Formula; Space group; System; Theory; Remark; Result
o-hafnia; Pca2₁, orthorhombic; O interstitial, charge 0, at a 3-fold site of O, C1 symmetry, local vibrational mode: the only one, mainly a stretch of O-O; RPBE at r2SCAN's lattice; its lab check passed, but had no case like this; harmonic vibrational frequency 904 1/cm
second saddle point on the aqueous OH⁻ cleavage path of the Si-Si bond of Si(SiH₃)(OH)₂-SiH₃ (cluster model of silicon); -; "no further explicit waters, etchant at 1 mol/L, associative path; at this point: Si-Si breaks"; ωB97M-V/SMD//B3LYP-D4; -; "bond order (Wiberg) of the Si–Si linkage to the departing fragment 0.34; IAO charge on the central Si atom 1.42 e; IAO atomic charge on the departing Si atom -0.16 e"
decomposition of Ti(CH₃)Cl₃* to TiCl₃* + CH₃* on Al-terminated Al₃Ti(110) with an overlayer of 17.1 Al atoms nm⁻²; -; periodic surface cell of 1.4 square nanometres; harmonic transition-state theory on optB88-vdW//rev-vdW-DF2; "the same calculation in rev-vdW-DF2 missed its lab check on clean surfaces' barriers; the path may rise further; only an estimate, as no saddle converged; may be too fast, as any rise to the separated fragments isn't counted"; "decadic logarithm of the forward rate coefficient in s⁻¹ at 200 °C 10.4; decadic logarithm of the forward rate coefficient in s⁻¹ at 300 °C 10.7; decadic logarithm of the forward rate coefficient in s⁻¹ at 400 °C 10.9; log10 γ at 300 °C, γ = reaction probability per gas-surface collision -0.5"
a-InGaZnO (In:Ga:Zn = 10:1:1); -; "In atom (bonded to 6 O; to 5 O without the defect; 3.64 Å from the defect) at an O vacancy with one H 2.7 Å away (charge -1; as H on metal; the missing O was bonded to 3 In; the metals nearest to the vacant site are Ga at 1.6 Å, In at 2.1 Å, In at 2.1 Å, In at 2.2 Å and In at 3.9 Å)"; DFT (r2SCAN); "such values missed their lab check, which had only other elements; a learned potential made the glass; it may ionize in a larger cell; metals trap two of the electrons, and in HSE06 such forms are almost never as stable as charge +1"; "indium-115 quadrupolar coupling C_Q -154 MHz; electric-field-gradient (EFG) asymmetry η 0.85"
rhombohedral LaAlO3; R-3c; Hf on Al's site next to a vacancy of La, charge -2; DFT (r2SCAN); such values missed their lab check; "initial-state shift in O 1s core-electron binding energy (ΔCEBE) from its perfect-crystal value, for a single atom 1.7 Å from the defect center -0.13 eV; initial-state shift in O 1s core-electron binding energy (ΔCEBE) from its perfect-crystal value, for a single atom 1.8 Å from the defect center -0.01 eV; initial-state shift in O 1s core-electron binding energy (ΔCEBE) from its perfect-crystal value, for a single atom 2.0 Å from the defect center 0.12 eV; initial-state shift in O 1s core-electron binding energy (ΔCEBE) from its perfect-crystal value, for a single atom 3.1 Å from the defect center -0.59 eV; average initial-state O 1s core-level shift (CLS, binding-energy scale) from pristine bulk for 2 atoms in the shell 3.2 Å from the defect center, lower in value of the shell's 2 environments -0.42 eV; initial-state O 1s core-level shift (CLS, binding-energy scale) from pristine bulk for one atom in the shell 3.2 Å from the defect center, higher in value of the shell's 2 site classes 0.04 eV"
rutile TiO2; P42/mnm; Ni on Ti's site, charge +2, spin 1, about Cs symmetry, nucleus: Ni with 6 O at 1.85 to 1.87 Å, part of the defect, 1.86 Å from the atom with the most spin; hybrid DFT (HSE06); "transition-metal guests' couplings missed their lab check; a lower, rearranged state exists; the ground state is unsure; much of the isotropic part may be the PAW potential's error; the orbital term is left out, and may be large"; "nickel-61 hyperfine coupling tensor eigenvalue closest to zero 15.9 MHz; intermediate-magnitude principal value of the ⁶¹Ni hyperfine tensor 18.4 MHz; ⁶¹Ni A-tensor principal value of greatest magnitude 19.6 MHz; core-polarization contribution to the ⁶¹Ni isotropic hyperfine coupling constant -2.06 MHz"
P substituting for Al at the coincidence interface of RuAl(110) with N-terminated TiN(111); -; one solute atom per 1.64 nm², matched at 13:21 surface cells, rotated by 11.3°, TiN strained by 1.7% and -1.2%; RPBE; "the same calculation in r2SCAN missed its lab check; an idealized interface, with no sites tried inside the TiN"; effect of solute on work of separation, per solute atom, Rice-Wang (positive = cohesion-enhancing, negative = embrittling), RuAl-side fracture surface carrying the solute -0.65 eV
zinc-blende gallium(III) arsenide; -; complex formed by a missing Ga atom and Si on the Ga site, charge -1, spin 1/2, about C1 symmetry, nucleus: As with 4 Ga at 2.45 to 2.48 Å, 4.08 Å from the atom with the most spin; r2SCAN on HSE06 geometries; the sign means little, as η is near 1; ⁷⁵As nuclear quadrupole coupling constant 7.39 MHz
non-crystalline In-Ga oxide of metal composition In:Ga = 1:2; -; "O atom (bonded to 1 In and 3 Ga; 2.49 Å from the defect) at an O vacancy holding two H (charge 0; as two H on metals; the missing O was bonded to 1 In and 2 Ga; nearest metals Ga at 2.0 Å, Ga at 2.2 Å, In at 2.3 Å, Ga at 2.8 Å and Ga at 3.5 Å)"; DFT (r2SCAN); "such values missed their lab check; a learned potential made the glass"; "C_Q(¹⁷O) 1.52 MHz; electric-field-gradient (EFG) asymmetry η 0.72"
a-HfOF₂; -; reaction Hf(C2H5)3* + F* + C2H6(g) → Hf(C2H5)4* + HF(g) at a top Hf atom (originally bonded to 6 F), in-plane supercell area: 1.39 nm2; rev-vdW-DF2//r2SCAN+rVV10; "not checked against measurements; one site of one small amorphous model"; ligand-uptake reaction energy 3.06 eV
V_N + 2H defect close to the Al₂O₃/Al₀.₂₅Ga₀.₇₅N(0001) interface; -; distance from interface 1 1.5 Å, within Al₀.₂₅Ga₀.₇₅N, (0001) Ga-face in contact with Al₂O₃; DFT (r2SCAN); "one site in one model; its depth differs with its charge; this method missed its lab check"; "O-H bond length, charge state +3 0.969 Å; ωe of the O-H stretch, charge state +3 3650 1/cm; O-H stretch wavenumber with anharmonic correction, charge +3 3454 1/cm; O-D stretch frequency in the harmonic approximation, charge state +3 2657 1/cm; anharmonic stretch wavenumber of the O-D bond, charge +3 2553 1/cm"
thermally activated ALD of TiSi on the (210) plane of TiSi terminated by silicon (cell edges a > c > b), dosing TiCl₄ and then SiH₂I₂; -; doses: 10 Pa for 2 s then 100 Pa for 10 s, with 5 s purges; a mean-field microkinetic model on rev-vdW-DF2 (worse than guessing on published processes); "this model missed its lab check; some by-products' volatility is assumed; self-limited growth, off the film's composition"; "net number of Si atoms deposited per unit area per cycle at 400 °C 1.0 atoms/nm²; net number of Ti atoms deposited per unit area per cycle at 400 °C 0.52 atoms/nm²"
fluorinated α-Al2O3(1-102), with 8.2 terminal F and 8.2 bridging F per nm²; -; -; HSE06//r2SCAN+rVV10; "the surface is metastable, as it has a lower form; a thin slab's edges, which may be those of its other face"; "VBM vs. vacuum -12.44 eV; CBM vs. vacuum -4.86 eV"
gaseous NbCl5(NMe3); -; name: pentachloro(trimethylamine)niobium; ωB97M-V//ωB97X-D3(BJ); "not checked against measurements; far from the other functionals"; negative-ion vertical detachment energy 3.37 eV
gas-phase adduct of PtF₆ with PH₃ preceding protonolysis to Pt(PH₂)F₅ and HF; -; on the triplet surface; ωB97X-D3(BJ); -; "ΔS(298 K, 1 bar) relative to separated reactants -114.1 J/(mol K); F–P distance for the extra bond between the two reactants 2.03 Å; bond order (Mayer) of the additional F···P bonding interaction between the reactants 0.43; Hirshfeld charge of the first reactant fragment -0.45 e; excess of spin-up over spin-down electrons on the first reactant's atoms 1.21"
Pt adatom on bare MgO(100); -; -; rev-vdW-DF2; the same calculation in r2SCAN+rVV10 missed its lab check on barriers; Ea for hopping along the fast-diffusion direction 0.968 eV
surface obtained by adding 1.6 HF units per nm² to clean Ge(100) with p(2×2) dimer buckling; -; recoil ejection of GeF from the surface, recoil: 6.676 eV to whole GeF, direction: outward normal, Ge-Ge bonds to surface: 3, depth of group's Ge below highest atom: 1.68 Å, cell: 1.28 nm², temperature: 0 K, one trajectory; r2SCAN molecular dynamics; -; "height gain of the GeF after 14.8 fs 0.54 Å; height gain of the GeF after 29.8 fs 1.03 Å; height gain of the GeF after 47.8 fs 1.54 Å; height gain of the GeF after 67.3 fs 2.02 Å; height gain of the GeF after 89.8 fs 2.52 Å; height gain of the GeF after 115.3 fs 3.02 Å"
polar orthorhombic (Pca21) HfO₂ with Ho on 6.25% of the cation sites and compensating vacancies on 1.56% of the O sites; -; zero stress, single Hf₃₀Ho₂O₆₃ SQS, single domain, axis 1 ∥ long axis, axis 3 ∥ P (fluorite reference); hybrid DFT (HSE06); not checked against measurements; "e33 -1.21 C/m2; e31 -1.63 C/m2; e32 -1.34 C/m2; e15 -0.27 C/m2; e24 0.51 C/m2"
the aqueous reaction NH2OH + GeH(OH)(SiH3)2 → GeH(OH)(ONH2)(SiH3) + SiH4; -; undissociated molecules at 1 mol/L in pure water, no explicit solvent; DLPNO-CCSD(T)/CBS//B3LYP-D4 plus ωB97M-V/SMD solvation; checked against only a few measurements; ΔG at 25 °C -21.2 kJ mol⁻¹
dinickel silicide; Pnma, orthorhombic; Pt impurity, chemical potentials bounded by the elemental phases or spontaneous vacancy formation, competing compounds not considered; PBEsol on r2SCAN geometries; "not checked against measurements; this route is in doubt"; "activation energy for interstitial diffusion at equilibrium under Ni-rich conditions, referenced to the most stable site 4.43 eV; activation energy for interstitial diffusion at equilibrium under Si-rich conditions, referenced to the most stable site 5.36 eV"
amorphous In-Zn oxide (In:Zn = 1:5); -; "In atom (bonded to 5 O; 2.87 Å from the defect) at an O vacancy (charge 0; the missing O was bonded to 2 In and 2 Zn; nearest metals In at 1.7 Å, Zn at 1.9 Å, Zn at 2.1 Å, In at 2.9 Å and Zn at 3.2 Å)"; LAK on r2SCAN geometries; "such values missed their lab check, which had only other elements; a learned potential made the glass; it may ionize in a larger cell"; indium-115 quadrupolar coupling C_Q 243 MHz
dissociation of adsorbed Mo(CO)₆ into adsorbed Mo(CO)₅ and CO on the Si-terminated (112) surface of tetragonal MoSi₂ carrying 4.8 I atoms per nm²; -; periodic surface cell of 1.65 square nanometres; RPBE//rev-vdW-DF2; the reactant is unbound in this method, so this means little; activation barrier relative to the adsorbed reactant 1.53 eV
HZO; Pc, monoclinic; Mn on the Hf site, polar orthorhombic phase, Hf and Zr on alternating (001) planes, +1 charge state, spin S = 2, ≈C1 symmetry; DD-PBE0 on HSE06 geometries; "a state with opposed spins is lower; the ground state is unsure"; "spin population summed over all Hf atoms 0.00 electrons; spin population summed over all Mn atoms 2.93 electrons; spin population summed over all O atoms 1.06 electrons; spin population summed over all Zr atoms 0.01 electrons"
Hf on Ru's site in amorphous Ru50Zr50; -; mean over sites; RPBE on r2SCAN geometries; "not checked against measurements; a learned potential made the glass"; substitutional defect formation energy (bulk Hf and bulk Ru reservoirs) 0.74 eV
clean NiAl(110) surface; -; ordered monolayer of the amine C10H6F17N (R-NH2 → RNH2*, R = 1H,1H,2H,2H-perfluorodecyl), coverage 2.89 molecules nm⁻², 1 per surface cell; BEEF-vdW on rev-vdW-DF2 geometries; not checked against measurements; "energy of reaction per attached molecule starting from the unfunctionalised substrate and the gas (negative if downhill) -1.45 eV; φ (uncoated substrate) 4.91 eV"
Si₂N₂O on (001)-oriented Si; -; "O vacancy (charge 0; 2.8 Å into the amorphous Si2N2O from the interface; nearest its centre are Si at 1.3 Å, Si at 1.4 Å and O at 2.3 Å) in a stack"; PBEsol on HSE06 geometries; "atoms' shifts narrowly missed their lab check; one small model of the interface"; "defect-induced initial-state N 1s core-level shift for one atom 2.7 Å from the defect center -0.02 eV; defect-induced initial-state N 1s core-level shift for one atom 2.8 Å from the defect center 0.11 eV; defect-induced initial-state Si 2p core-level shift for one atom 3.0 Å from the defect center -0.04 eV; defect-induced initial-state N 1s core-level shift for one atom 3.2 Å from the defect center 0.00 eV; defect-induced initial-state Si 2p core-level shift for one atom 3.4 Å from the defect center -0.17 eV; defect-induced N 1s XPS binding energy shift in the initial-state approximation for the one atom of the lower-valued of 2 types located 3.4 Å from the center of the defect -0.12 eV"
Rh interstitial in a-Al₃O₃N; -; charge: +1, configurational average over supercells; HSE06 on r2SCAN geometries; "not checked against measurements; a learned potential made the glass"; migration barrier over 10 Å from the lowest-energy site 2.63 eV
non-crystalline Ga-Zn oxide of metal composition Ga:Zn = 2:1; -; "Zn atom (bonded to 4 O; 2.69 Å from the defect) at an O vacancy holding two H (charge +2; as one H on metal and a hydroxyl; the missing O was bonded to 2 Ga and 2 Zn; nearest metals Ga at 1.9 Å, Zn at 1.9 Å, Ga at 2.4 Å, Zn at 2.5 Å and Zn at 3.3 Å)"; DFT (r2SCAN); "not checked against measurements; a learned potential made the glass; without the cell's charged background, about 0.2 eV higher per unit of positive charge; with the core hole its sign may differ"; "Zn 1s BE shift (initial state only) vs. mean Zn BE of the defect-free film -0.16 eV; change in the atom's initial-state Zn 1s binding energy on introducing the defect 0.18 eV"
hafnon (hafnium orthosilicate); -; Zr on the Si site; DFT (r2SCAN); the spin is unsure; "number of unpaired spins in charge state +3 1; number of unpaired spins in charge state +2 0.0; number of unpaired spins in charge state 0 0.0; number of unpaired spins in charge state -2 0.0; number of unpaired spins in charge state -4 0.0"
wz-AlN:Mg,Ti with 16.7% Mg and 16.7% Ti as percentages of all cation sites; -; Al₃₂Mg₈Ti₈N₄₈ SQS (one configuration), (0001) film strained biaxially by +3%, homogeneous +P to -P or reverse switching through the layered hexagonal structure; HSE06 on r2SCAN+rVV10 geometries; -; calculated band gap (at the transition state) 1.53 eV
adsorbate-free Rh(111); -; band of the symmetric Hf-Cl stretch of Cl bonded to Hf and Rh (one mode per cell) at the reacting site after the step HfCl4 → HfCl3* + Cl*, slab model with a cell area of 1.0 nm²; r2SCAN+rVV10; the product may have lower forms; average length of the stretching bonds 2.407 Å
C diffusion in bulk fcc Ir; -; -; DFT (PBEsol); the same calculation in r2SCAN missed its lab check; diffusion activation energy Q, including any defect formation 1.73 eV